Calculated properties

| Formula | Space group | Method | Result |
|---|---|---|---|
| SrMgSn(PO4)2 | P-1 | r2SCAN with spin–orbit coupling | valence spin splitting 0.00 meV; valence spin splitting coefficient α 0.00 eV Å; conduction spin splitting 0.00 meV; conduction spin splitting coefficient α 0.00 eV Å |
| K2HgSnO4 (potassium mercury tin oxide) | C2 | r2SCAN with spin–orbit coupling | valence spin splitting 8 meV; conduction spin splitting 0.00 meV |
| SrGa2Se4 (strontium gallium selenide) | I422 | r2SCAN with spin–orbit coupling | valence spin splitting 1 meV; conduction spin splitting 0.00 meV |
| K3Na2TiF9 (potassium sodium titanium fluoride) | P-3m1 | r2SCAN with spin–orbit coupling | valence spin splitting 0.00 meV; valence spin splitting coefficient α 0.00 eV Å; conduction spin splitting 0.00 meV; conduction spin splitting coefficient α 0.00 eV Å |
| CsHfPS5 | P-1 | r2SCAN with spin–orbit coupling | valence spin splitting 0.00 meV; valence spin splitting coefficient α 0.00 eV Å; conduction spin splitting 0.00 meV; conduction spin splitting coefficient α 0.00 eV Å |
| Ca3Al2As4 | Pnnm | r2SCAN with spin–orbit coupling | valence spin splitting 0.00 meV; valence spin splitting coefficient α 0.00 eV Å; conduction spin splitting 0.00 meV; conduction spin splitting coefficient α 0.00 eV Å |
| C14H20ClN | P21 | r2SCAN with spin–orbit coupling | valence spin splitting 0.00 meV; conduction spin splitting 0.00 meV |
| CsKZrSe3 (cesium potassium zirconium selenide) | C2/c | r2SCAN with spin–orbit coupling | valence spin splitting 0.00 meV; valence spin splitting coefficient α 0.00 eV Å; conduction spin splitting 0.00 meV; conduction spin splitting coefficient α 0.00 eV Å |